the polar Pca2₁ phase of Hf0.5Zr0.5O2 with 3.12 cat.% Gd and 3.12 cat.% Ta (no applied stress, one SQS realization with cell contents Hf15Zr15GdTaO64) was studied in HSE06 on r²SCAN+rVV10 geometries (remark: not checked against measurements; 4f levels left out), where its theoretical energy gap (counting any defect levels) equals 5.34 eV.
Within r²SCAN, an O atom (bonded to 3 In; to 3 In and 1 Zn without the defect; 3.59 Å from the defect) at interstitial H (charge -1; as a hydroxyl; nearest metals Zn at 2.3 Å, Ga at 2.5 Å, In at 2.7 Å, In at 2.7 Å and In at 2.7 Å) in amorphous 3:2:1 indium-gallium-zinc oxide (remark: such values missed their lab check; a learned potential made the glass; it may ionize in a larger cell; metals trap two of the electrons, and in HSE06 such forms are almost never as stable as charge +1; includes a lasting rearrangement of the glass) is found to have a ¹⁷O quadrupole coupling constant (C_Q) of 4.26 MHz and an EFG asymmetry parameter η of 0.70.
the gas-phase reaction Al(allyl)Cl2 → AlCl2 + allyl was studied in a collision-limit estimate on PBE0-D3(BJ) (remark: not checked against measurements), where its log10 of the upper-bound first-order rate constant (s⁻¹) in the high-pressure limit at 200 °C equals -10.6, its log10 of the upper-bound first-order rate constant (s⁻¹) in the high-pressure limit at 300 °C equals -5.5 and its log10 of the upper-bound first-order rate constant (s⁻¹) in the high-pressure limit at 400 °C equals -1.9.
The reaction HfI4 → HfI3* + I* at a full inhibitor layer of butanethiol (bound by BuSH → C4H9S* + ½ H2; 6.1 per nm²), less one molecule per cell, on bare Cu(111) surface (surface cell area 1.48 nm²) was studied in r²SCAN+rVV10 (remark: includes a rearrangement of the surface; the inhibitors move aside, over an unknown barrier), where its Bader charge on the reacting Cu atom in the transition state equals 0.08 e, its Bader charge on the reacting Hf atom in the transition state equals 1.97 e and its Bader charge on the reacting I atom in the transition state equals -0.33 e.
a 3-layer stack of MoSi2N4 in AbBcBbA CaAbAaC AbBcBbA stacking (stacking sequence read from the bottom up, capital letters denote anions) was studied in LDA (remark: not checked against measurements), where its VBM relative to the vacuum level above equals -5.388 eV and its conduction band edge with respect to the vacuum level above the slab equals -3.813 eV.
Within HSE06, (O2)_i in a-InZnO (In:Zn = 1:1) (at a site beside a void where it rests at charge 0 as a triplet O2 molecule, with O bonded to In at 2.60 Å, and O bonded to Zn at 2.29 Å, Zn at 2.40 Å) (remark: a learned potential made the glass; not checked against measurements, and a related check on crystals missed; one site in one model; includes a lasting rearrangement of the glass) is found to have an effective U parameter (correlation energy) of 0.85 eV.
Within ωB97M-V/SMD//B3LYP-D4, the aqueous cleavage of the Si-O bond of Si(C2H5)(OH)2-OSiH3 (a cluster model of a low-k film or a silane's monolayer) by H3PO4 (3 extra explicit H2O, [etchant] = 1 M, associative pathway) (remark: this method missed its lab check) is found to have an overall free-energy barrier ΔG‡ (25 °C, largest climb from the reactants or any earlier minimum) of 83.0 kJ mol⁻¹, a log10 of the reaction rate per bond in 1/s from the Eyring equation at 25 °C with 1 M etchant of -1.8 and a log_10 of the per-bond second-order Eyring rate constant (M⁻¹ s⁻¹) at 25 °C in the dilute limit of -1.8.
Within RPBE//rev-vdW-DF2, the reaction HCN* → CN* + H* on Ru(10-11) (remark: not checked against measurements) is found to have an energy of reaction with all species adsorbed separately of -0.34 eV.
Cu adatom on a free-standing 1H-MoS2 monolayer containing a single top-layer S vacancy was studied in r²SCAN+rVV10 (remark: this method missed its lab check), where its E_bind at the most favourable binding site, free-atom reference, positive when bound equals 3.30 eV, its energy of the transition state for crossing the sheet, with the free atom as zero equals 1.58 eV, its adsorption energy at the most stable site relative to bulk Cu, negative if more stable than the bulk equals 0.83 eV, its transition-state energy for passing through the sheet, relative to bulk Cu equals 5.71 eV, its most favorable site energy, adatom on the perfect sheet as reference equals -1.52 eV and its relative energy of the pass-through transition state (zero: adatom on pristine sheet) equals 3.36 eV.
Within r²SCAN+rVV10, a 6-atom Ag cluster on monolayer MoS2 (lowest form found, unreacted with the surface) (remark: this method missed its lab check; the program warned about an electronic state) is found to have a reaction energy for cluster(N) → cluster(N−1) + isolated adatom, all adsorbed of 1.95 eV.
Within r²SCAN, Dy-substituted wurtzite GaN (8.33% cation-site substitution) (no applied stress, one SQS realization with cell contents Ga44Dy4N48) (remark: not checked against measurements) is found to have an ε_⊥^S (static, E ⊥ c) of 10.15 and a static dielectric constant parallel to c at constant strain, ε_∥^S of 11.57.
Within transition-state theory on rev-vdW-DF2//r²SCAN+rVV10, the reaction Ru(C6H6)(chd) → Ru(C6H6)* + chd (Ru(C6H6)(chd) = (benzene)(1,3-cyclohexadiene)ruthenium) on amorphous MoO3 with 4.1 OH per nm² (a model of molybdenum's native oxide) (1.46 nm² cell, gas at 10 Pa) (remark: this method missed its lab check on sticking probabilities; a lower path may exist; an upper limit; from a constrained structure, not a true saddle; one patch of a glass that a learned potential made; with estimated vibrations) is found to have a log10(r_net / s⁻¹) per site at 150 °C, competing reactions neglected of -7.1, a log10(r_net / s⁻¹) per site at 250 °C, competing reactions neglected of -5.1, a log10(r_net / s⁻¹) per site at 350 °C, competing reactions neglected of -4.6 and a log10(r_net / s⁻¹) per site at 450 °C, competing reactions neglected of -4.2.